{"compound": "strontium ruthenium hydride Sr2RuH4", "space_group": "P4/mmm", "method": "r²SCAN", "net spin moment [μ_B/atom]": 0.00}
{"compound": "NH4BF4", "space_group": "Pnma", "method": "HSE", "calculated minimum direct energy gap [eV]": 10.15}